Calculated properties

1. lead bismuth oxyiodide (PbBiO₂I) in I4mm: r²SCAN energy separation between the two highest valence bands 0.01 eV
2. Ni₆Zn₂B in Fm3̄m: r²SCAN Ni–B nearest-neighbor distance 1.90 Å, Ni–Zn nearest-neighbor distance 2.57 Å